{"compound": "Ag4CuIn3", "space_group": "P3m1, no. 156", "method": "PET-OMat-S (machine-learned potential)", "G_VRH [GPa]": 15.01, "polycrystalline Young's modulus (Hill) [GPa]": 41.73, "elastic stiffness c11 [GPa]": 72.37, "elastic stiffness c12 [GPa]": 60.94, "elastic stiffness c13 [GPa]": 44.74, "elastic stiffness c33 [GPa]": 133.8}
{"compound": "AgZnNbO4", "space_group": "C2, no. 5", "system": "C2 order", "method": "MACE-MPA-0 (machine-learned potential)", "G_VRH [GPa]": 31.58, "polycrystalline Young's modulus (Hill) [GPa]": 83.56, "highest Γ-point phonon frequency of the simulation cell [cm-1]": 772.2, "total energy with respect to the I-4-ordered phase [meV per atom]": 24.44, "Voigt-Reuss-Hill Poisson ratio ν_VRH": 0.323, "isotropic aggregate V_P [km/s]": 4.564}
{"compound": "In4N2PSb", "space_group": "Amm2, no. 38", "method": "PET-MAD-S 1.6 (machine-learned potential)", "G_VRH [GPa]": 28.41, "polycrystalline Young's modulus (Hill) [GPa]": 76.20, "Voigt-Reuss-Hill Poisson ratio ν_VRH": 0.341, "empirical-model Hv [GPa]": 4.290, "isotropic aggregate V_P [km/s]": 4.414, "polycrystalline transverse sound velocity [km/s]": 2.168}
{"compound": "ordered Rb1.5K0.5ZnPb", "space_group": "Pm, no. 6", "method": "PET-OMAD-S (machine-learned potential)", "G_VRH [GPa]": 6.48, "polycrystalline Young's modulus (Hill) [GPa]": 16.31, "Voigt-Reuss-Hill Poisson ratio ν_VRH": 0.259, "isotropic aggregate V_P [km/s]": 2.106, "polycrystalline transverse sound velocity [km/s]": 1.202, "Debye temperature Θ_D from the average sound velocity [K]": 117.3}
{"compound": "KHSe", "space_group": "P21/m, no. 11", "system": "on the lattice of RbHSe", "method": "PET-MAD-S 1.6 (machine-learned potential)", "G_VRH [GPa]": 5.40, "polycrystalline Young's modulus (Hill) [GPa]": 13.02, "Voigt-Reuss-Hill Poisson ratio ν_VRH": 0.206, "isotropic aggregate V_P [km/s]": 2.538, "polycrystalline transverse sound velocity [km/s]": 1.544, "Debye temperature Θ_D from the average sound velocity [K]": 165.1}
{"compound": "SrPbTe2", "space_group": "P4/mmm, no. 123", "system": "on the lattice of CaPbTe2", "method": "PBEsol", "G_VRH [GPa]": 24.09, "polycrystalline Young's modulus (Hill) [GPa]": 62.82, "elastic stiffness c11 [GPa]": 89.82, "elastic stiffness c12 [GPa]": 61.15, "elastic stiffness c13 [GPa]": 11.63}
{"compound": "C6H22F4N2Sn", "space_group": "P-1, no. 2", "method": "PET-MAD-S 1.6+D3(BJ) (machine-learned potential)", "G_VRH [GPa]": 5.46, "polycrystalline Young's modulus (Hill) [GPa]": 13.82, "Voigt-Reuss-Hill Poisson ratio ν_VRH": 0.265}
{"compound": "HfNbCSi", "space_group": "P-3m1", "method": "PET-OMAD-S (machine-learned potential)", "G_VRH [GPa]": 100.3, "polycrystalline Young's modulus (Hill) [GPa]": 253.0, "elastic stiffness c11 [GPa]": 271.8, "elastic stiffness c12 [GPa]": 108.4, "elastic stiffness c13 [GPa]": 137.6, "elastic stiffness c33 [GPa]": 284.9}
{"compound": "LaScCu2O4", "space_group": "P-3m1, no. 164", "method": "GAM", "G_VRH [GPa]": 29.28, "polycrystalline Young's modulus (Hill) [GPa]": 80.15, "elastic stiffness c11 [GPa]": 137.3, "elastic stiffness c12 [GPa]": 68.05, "elastic stiffness c13 [GPa]": 72.25}
{"compound": "TiCr2AlC2", "space_group": "P63/mmc, no. 194", "method": "PET-OMat-S (machine-learned potential)", "G_VRH [GPa]": 119.2, "polycrystalline Young's modulus (Hill) [GPa]": 285.1, "elastic stiffness c11 [GPa]": 311.8, "elastic stiffness c12 [GPa]": 69.69, "elastic stiffness c13 [GPa]": 91.96, "elastic stiffness c33 [GPa]": 277.7, "measured": "shear modulus 133 GPa (ceramic), Young's modulus 315 GPa (ceramic)"}
{"compound": "Ti5Mo4Ru", "space_group": "P4/mmm, no. 123", "method": "MACE-MPA-0 (machine-learned potential)", "G_VRH [GPa]": 25.18, "polycrystalline Young's modulus (Hill) [GPa]": 71.39, "elastic stiffness c11 [GPa]": 211.6, "elastic stiffness c12 [GPa]": 120.8, "elastic stiffness c13 [GPa]": 99.59, "elastic stiffness c33 [GPa]": 231.8}
{"compound": "ordered Sn1.5Ge0.5Pb5", "space_group": "R3m, no. 160", "method": "PET-MAD-S 1.6 (machine-learned potential)", "G_VRH [GPa]": 12.77, "polycrystalline Young's modulus (Hill) [GPa]": 34.15, "elastic stiffness c11 [GPa]": 55.14, "elastic stiffness c12 [GPa]": 26.99, "elastic stiffness c13 [GPa]": 23.16, "elastic stiffness c33 [GPa]": 58.26}
{"compound": "LiVIrAl", "space_group": "F-43m, no. 216", "method": "PET-OMat-S+D3(BJ) (machine-learned potential)", "G_VRH [GPa]": 93.72, "polycrystalline Young's modulus (Hill) [GPa]": 238.9, "elastic stiffness c11 [GPa]": 252.1, "elastic stiffness c12 [GPa]": 139.2, "elastic stiffness c44 [GPa]": 131.6, "Voigt-Reuss-Hill Poisson ratio ν_VRH": 0.275}
{"compound": "ordered Hf0.5Zr0.5Si0.5Ge0.5", "space_group": "P21/m, no. 11", "method": "PET-OMat-S (machine-learned potential)", "G_VRH [GPa]": 71.86, "polycrystalline Young's modulus (Hill) [GPa]": 182.1, "Voigt-Reuss-Hill Poisson ratio ν_VRH": 0.267, "isotropic aggregate V_P [km/s]": 5.154, "polycrystalline transverse sound velocity [km/s]": 2.906, "Debye temperature Θ_D from the average sound velocity [K]": 366.8}
{"compound": "chalcopyrite LiInTe2", "space_group": "I-42d", "method": "r²SCAN", "G_VRH [GPa]": 11.78, "polycrystalline Young's modulus (Hill) [GPa]": 30.72, "elastic stiffness c11 [GPa]": 34.66, "elastic stiffness c12 [GPa]": 19.08, "elastic stiffness c13 [GPa]": 22.45}
{"compound": "InAl4N2As3", "space_group": "I-4m2, no. 119", "method": "PET-MAD-S 1.6 (machine-learned potential)", "G_VRH [GPa]": 46.98, "polycrystalline Young's modulus (Hill) [GPa]": 120.9, "elastic stiffness c11 [GPa]": 158.8, "elastic stiffness c12 [GPa]": 52.26, "elastic stiffness c13 [GPa]": 74.32, "elastic stiffness c33 [GPa]": 132.0}
{"compound": "Ni4CuAl3", "space_group": "Pmmm, no. 47", "method": "SevenNet-0 (machine-learned potential)", "G_VRH [GPa]": 45.60, "polycrystalline Young's modulus (Hill) [GPa]": 125.3, "Voigt-Reuss-Hill Poisson ratio ν_VRH": 0.374, "isotropic aggregate V_P [km/s]": 5.839, "polycrystalline transverse sound velocity [km/s]": 2.618, "Debye temperature Θ_D from the average sound velocity [K]": 385.8}
{"compound": "MnFeCo3Ni3", "space_group": "Cccm, no. 66", "method": "MEAM (force field)", "G_VRH [GPa]": 81.51, "polycrystalline Young's modulus (Hill) [GPa]": 215.1, "highest Γ-point phonon frequency of the simulation cell [cm-1]": 301.9, "total energy with respect to the C2/m-ordered phase [meV per atom]": -3.711, "Voigt-Reuss-Hill Poisson ratio ν_VRH": 0.320, "isotropic aggregate V_P [km/s]": 5.996}
{"compound": "LiAuBi2Se4", "space_group": "P2/m, no. 10", "method": "PET-OMat-S (machine-learned potential)", "G_VRH [GPa]": 15.04, "polycrystalline Young's modulus (Hill) [GPa]": 39.79, "Voigt-Reuss-Hill Poisson ratio ν_VRH": 0.323, "isotropic aggregate V_P [km/s]": 2.732, "polycrystalline transverse sound velocity [km/s]": 1.398, "Debye temperature Θ_D from the average sound velocity [K]": 158.8}
{"compound": "Sc2Ir4SnGe", "space_group": "P4/nmm", "method": "PBEsol", "G_VRH [GPa]": 90.30, "polycrystalline Young's modulus (Hill) [GPa]": 236.9, "elastic stiffness c11 [GPa]": 296.1, "elastic stiffness c12 [GPa]": 179.4, "elastic stiffness c13 [GPa]": 158.7, "elastic stiffness c33 [GPa]": 305.6}
{"compound": "LiPbCoH6", "space_group": "P3m1, no. 156", "method": "MACE-MPA-0 (machine-learned potential)", "G_VRH [GPa]": 14.95, "polycrystalline Young's modulus (Hill) [GPa]": 40.06, "Voigt-Reuss-Hill Poisson ratio ν_VRH": 0.339, "isotropic aggregate V_P [km/s]": 3.433, "polycrystalline transverse sound velocity [km/s]": 1.693, "Debye temperature Θ_D from the average sound velocity [K]": 263.8}
{"compound": "Ni3Zn", "space_group": "I4/mmm, no. 139", "method": "CHGNet 0.3.0 (machine-learned potential)", "G_VRH [GPa]": 36.75, "polycrystalline Young's modulus (Hill) [GPa]": 101.9, "elastic stiffness c11 [GPa]": 174.0, "elastic stiffness c12 [GPa]": 136.0, "elastic stiffness c13 [GPa]": 139.7, "elastic stiffness c33 [GPa]": 167.7}
{"compound": "Ca2Mo2NO5", "space_group": "P4/mmm, no. 123", "method": "MACE-MPA-0 (machine-learned potential)", "G_VRH [GPa]": 59.98, "polycrystalline Young's modulus (Hill) [GPa]": 160.0, "elastic stiffness c11 [GPa]": 235.8, "elastic stiffness c12 [GPa]": 118.6, "elastic stiffness c13 [GPa]": 108.8, "elastic stiffness c33 [GPa]": 310.5}
{"compound": "Sc5NiAg4", "space_group": "P4/mmm, no. 123", "method": "PET-OMat-S (machine-learned potential)", "G_VRH [GPa]": 29.43, "polycrystalline Young's modulus (Hill) [GPa]": 79.03, "elastic stiffness c11 [GPa]": 108.2, "elastic stiffness c12 [GPa]": 69.53, "elastic stiffness c13 [GPa]": 72.63, "elastic stiffness c33 [GPa]": 107.0}